We ran DFT-r2SCAN on HoPt₂Si (space group Pnma) and found that its Ho 5d PDOS at E_F (states/eV/Ho atom) is 0.46, its Pt 5d PDOS at E_F (states/eV/Pt atom) is 0.16 and its Si 3p PDOS at E_F (states/eV/Si atom) is 0.26.
When Na6GaP3 (space group P-1) is calculated with DFT-r2SCAN, the ΔE(VB1–VB2) is 0.00 eV.